DFT results

Compound	System	Functional	Electronic energy of the triplet relative to the singlet [eV]
gaseous Ni(Me-amd)2	name: bis(N,N'-dimethylacetamidinato)nickel	r2SCAN-D4//ωB97X-D3(BJ)	0.39
gaseous MoCl5(thf)⁺	singlet, cation of: pentachloro(tetrahydrofuran)molybdenum	B2GP-PLYP-D3(BJ)//ωB97X-D3(BJ)	1.12